Simulation summary

crystal, symmetry, system, theory, remark, result
(100) Si2N2O surface, #36, "sinoite structure, axes c < b < a, 17.8 Å slab, relaxed in the 1×1 cell, a cut that shares one atomic plane's atoms between the two sides, with O outermost on both sides, for the N atom 1.67 Å below the outermost atom", DFT (r2SCAN), "may depend on the slab's thickness; the clean faces are a reconstruction, which may need heat to form; the slab may have begun to change phase, so it may depend on the thickness", z − z_bulk (z along the outward surface normal) 0.26 Å; lateral displacement relative to the bulk-terminated position 0.55 Å; Bader effective charge Q -2.32 e; shortest nitrogen-silicon distance 1.726 Å
amorphous gallium zinc oxide with an atomic Ga:Zn ratio of 5:1, -, "O atom (bonded to 2 Ga and 1 Zn at 1.87 to 1.96 Å), defect-free quenched configuration #8", DFT (r2SCAN), such values missed their lab check; a learned potential made the glass, ¹⁷O C_Q 5.92 MHz; asymmetry parameter η of the electric field gradient tensor 0.52
amorphous In-Ga-Zn-O (In:Ga:Zn = 1:2:1), -, "O atom (neighbours Ga at 1.85 Å (which has 4 O), Zn at 1.91 Å (4 O), In at 2.18 Å (6 O)), sample 8, generated by quenching, no defect introduced, smeared by 1 eV, energy axis anchored to the peak position measured for ZnO", r2SCAN with half a core hole, such values missed their lab check; a learned potential made the glass, O K-edge onset energy (σ = 0.25 Mb) 532.02 eV; center of gravity of the O K-edge absorption from 528 to 548 eV 538.49 eV; position of the 1st of 3 absorption peaks at the O K edge 535.0 eV; energy of the 2nd of 3 peaks in the O K-edge XANES 537.6 eV; O K-edge absorption peak energy (3rd of 3 peaks) 540.6 eV
cubic BAs, F-43m, "Si on B's site next to Si on B's site, charge 0, atom: As with 2 B at 1.99 Å and 2 Si at 2.27 to 2.28 Å, 2.3 Å from the defect", PBEsol ΔSCF on r2SCAN geometries, such values missed their lab check; one k-point can split like atoms by about 0.3 eV, As 3d XPS chemical shift relative to the defect-free host -0.49 eV
c-Si, -, "sodium-platinum pair (Na_i–Pt_Si), most favourable atomic arrangement for each defect charge", DFT (r2SCAN), the spin is unsure, "algebraically smallest eigenvalue of Pij, the elastic dipole tensor, in the +1 charge state with EF at the valence-band edge (positive if the crystal expands) 3.7 eV; intermediate principal double-force moment of the defect (elastic dipole, positive = expansive), charge +1, Fermi level at the top of the valence band 4.0 eV; P1 in the +1 charge state for EF = Ev (elastic dipole principal values ordered P1 ≥ P2 ≥ P3, positive for dilatation of the crystal) 16.2 eV"
"Si-O bond cleavage of the Si(OH)3-OSi(CH3)3 cluster for a silylated oxide or low-k film, via acid hydrolysis by H3O⁺ in water", -, "associative attack at 1 molar etchant, with 3 more water molecules included explicitly", PBE0-D3(BJ)/SMD//B3LYP-D4, "this method missed its lab check; probably too high, as the hydronium must stay beside the bond", "G(reactant complex) − G(separated reactants) at 25 °C 22.2 kJ mol⁻¹; free energy ΔG of the reaction intermediate referenced to infinitely separated reactants (adduct, 25 °C) 90.7 kJ mol⁻¹; ΔG(separated reactants → TS2) for Si–O bond cleavage with transfer of hydrogen at 25 °C 87.4 kJ mol⁻¹; free energy of the product complex with respect to the isolated reactants at 25 °C 40.6 kJ mol⁻¹"
MoC, #187, "vacancy-assisted palladium migration, substituting for Mo, as a complex with a vacant Mo site", optB86b-vdW on r2SCAN geometries, the same calculation in r2SCAN missed its lab check, extrinsic diffusion activation energy (fixed vacancy concentration) 2.57 eV
amorphous indium gallium oxide with an atomic In:Ga ratio of 1:2, -, "Ga atom (bonded to 5 O at 1.86 to 2.10 Å), defect-free quenched configuration #8", DFT (r2SCAN), such values missed their lab check; a learned potential made the glass, ⁷¹Ga quadrupolar coupling constant C_Q 23.5 MHz; asymmetry parameter η of the electric field gradient tensor 0.78